K4BeP2 in R-3m, (11-20) surface, 11.0 Å film by HSEsol => theoretical smallest valence-to-conduction band gap at the same k-point 1.194 eV
Y2CI2 in R-3m by HSEsol => theoretical smallest valence-to-conduction band gap at the same k-point 1.530 eV
Li2H6PtO6 in P-3, No. 147, sheet, 1 layer by r²SCAN+D3(BJ) => theoretical smallest valence-to-conduction band gap at the same k-point 3.465 eV
InGaTe in P3m1, No. 156, (11-20)-oriented surface, 4.2 Å film by HSE12 => theoretical smallest valence-to-conduction band gap at the same k-point 1.211 eV